Calculations on WS2, doped with 10^20.6 cm⁻³ Ta, grown at 1100 °C with anion share 0.8 with r2SCAN (remark: an upper limit) yield a common logarithm of the compensating charge per cubic centimetre of 12.